r2SCAN+rVV10 gives Bi (C2/m) a reflectance (λ = 450 nm) of 75 %, a reflectance (λ = 550 nm) of 79 %, a reflectance (λ = 633 nm) of 79 % and a reflectance (λ = 650 nm) of 78 %.
r2SCAN gives BaAuO2 (P63/mmc) a reflectance (λ = 450 nm) of 22 %, a reflectance (λ = 550 nm) of 18 %, a reflectance (λ = 633 nm) of 18 % and a reflectance (λ = 650 nm) of 18 %.
r2SCAN predicts that Pd2Pt3Al3 (Immm) has a reflectance (λ = 450 nm) of 51 %, a reflectance (λ = 550 nm) of 59 %, a reflectance (λ = 633 nm) of 63 % and a reflectance (λ = 650 nm) of 63 %.
r2SCAN gives ScPdSn4 (I4/mcm) a reflectance (λ = 450 nm) of 54 %, a reflectance (λ = 550 nm) of 57 %, a reflectance (λ = 633 nm) of 60 % and a reflectance (λ = 650 nm) of 60 %.